HSE06 ΔSCF on r2SCAN geometries predicts that an Al–N defect pair (Al_{C}–N_{C}) in diamond (C) (charge 0, atom: Al with 1 N at 1.76 Å and 3 C at 1.76 Å, part of the defect) (remark: such values missed their lab check, which had only other elements) has an Al 2p core-level shift with respect to Al_C in the -1 charge state of 1.85 eV.

PBEsol ΔSCF on r2SCAN+rVV10 geometries gives a surface Ti atom (bonded to 10 Si; 2.1 Å below the surface's top heavy atom; one of 4 alike) of bare C54-TiSi2(001) (remark: its lab check passed, but had no case like this; the thin slab distorts; the surface is metastable, as it has a lower form) a ΔE_B(Ti 2p3/2) relative to the substrate line of 0.31 eV.

rev-vdW-DF2 predicts that Si(nPr)Cl3 adsorbed on bare W(110) (coverage 0.88 per nm², reacted: split into SiC3H7 (on W) and 3 × Cl (on W), 3 Si-Cl bonds opened) (remark: the same calculation in r2SCAN+rVV10 missed its lab check; other products may be lower) has an adsorption energy with surface reaction, referenced to the gas-phase molecule (exothermic negative) of -5.18 eV.

r2SCAN with HSE06 band edges gives a Pd-for-Si substitution in α-Si₃N₄ (6c site, 4-fold coordinated by nitrogen, average site–N distance 1.74 Å) (remark: less sure for a partly filled d or f shell; a charge may not be stable; the carriers may be the host's own; the host's gap may be too narrow) a (2+/+) thermodynamic transition level above the valence band edge of 0.24 eV and a (2+/+) thermodynamic transition level below the conduction band edge of 5.89 eV.